Simulation summary

When Ni3Na2SbO8 (space group No. 166) is calculated with CHGNet 0.3.0 (machine-learned potential), the volume is 11.8 Å³ per atom.

We ran PBEsol on Nb3Mg (space group No. 223) (+1% biaxial strain in the (001) plane) and found that its volume is 17.9 Å³ per atom.

We ran SevenNet-0 (machine-learned potential) on Ge3SiO8 (space group No. 65) and found that its volume is 9.3 Å³ per atom.

We ran PET-MAD-S 1.6 (machine-learned potential) on B5N4P (space group No. 160) (-1.5% biaxial strain in the (0001) plane) and found that its volume is 6.7 Å³ per atom.